a two-Si-backed N dangling-bond trap near the Si2N2O-on-Si(001) interface (4.7 Å into the amorphous Si2N2O from interface 2, total charge 0, reaction: N-H + H′2 → N-H′ + HH′) was studied in HSE06 hybrid DFT (remark: one path at one site in one model; not checked against measurements), where its forward energy barrier equals 2.75 eV, its reverse barrier equals 2.75 eV and its reaction energy equals 0.00 eV.